First-principles data

B2 KI(110), film thickness 15.4 Å; PBE0@PBE; VBM depth below vacuum: 6.12 eV; vs experimental value: KI (Fm-3m): ionisation energy = 7.19 eV (photoelectric threshold)
SiC(11$\bar{2}$0) [#187], film thickness 9.3 Å; HSE03; VBM depth below vacuum: 5.36 eV; vs experimental value: SiC (cubic, F-43m): ionisation energy = 7 eV (photoemission threshold)
CdZnS2 [R3m], (11-20) surface, 8.0 Å film; HSE03; VBM depth below vacuum: 6.59 eV
CdCl$_2$ [#166], two-dimensional crystal, layer number N = 1; r2SCAN+D3(BJ); VBM depth below vacuum: 8.40 eV
In$_5$GaN$_6$(10$\bar{1}$0) [#157], film thickness 10.4 Å; r2SCAN+D3(BJ); VBM depth below vacuum: 5.35 eV
MoSeTe [#164], two-dimensional crystal, N = 3 layers; r2SCAN (remark: doubtful); VBM depth below vacuum: 5.14 eV
SiO$_2$(110) [#82], film thickness 12.5 Å; HSE06@PBE; VBM depth below vacuum: 9.50 eV; vs experimental value: SiO2 (amorphous): ionisation energy = 9.4 eV
InGaAsBi [R3m], (11-20) surface, 11.0 Å film; r2SCAN+D4; VBM depth below vacuum: 4.58 eV
R8 Ge(11$\bar{2}$0), H-passivated thin film, t = 7.5 Å; PBE; VBM depth below vacuum: 4.67 eV
hexagonal MoTe$_2$, two-dimensional crystal, N = 3 layers; HSE06@PBE; VBM depth below vacuum: 4.88 eV; vs experimental value: MoTe2 (P63/mmc): ionisation energy = 4.9 eV ((0001) face, photoemission)
GaSe, two-dimensional crystal, with +2% equibiaxial strain applied in the sheet plane; PBEsol; VBM depth below vacuum: 5.78 eV
BiSbSeSTe, two-dimensional crystal; PBEsol; VBM depth below vacuum: 5.77 eV
Ge$_2$Sb$_4$S$_3$Te$_5$ [#6], two-dimensional crystal, layer number N = 1; rev-vdW-DF2 (remark: doubtful); VBM depth below vacuum: 5.47 eV
BN, substitutional C impurity at the N site (CN) in a sheet, 1 of 16 replaced; vdW-DF-C09; VBM depth below vacuum: 5.66 eV
α-MoO3 [Pnma], sheet, 2 layers; LDA; VBM depth below vacuum: 8.73 eV; vs experimental value: MoO3 (Pnma): ionisation energy = 9.5 eV
Ga5P4As [Imm2], (100) surface, 7.9 Å film; PBE; VBM depth below vacuum: 5.28 eV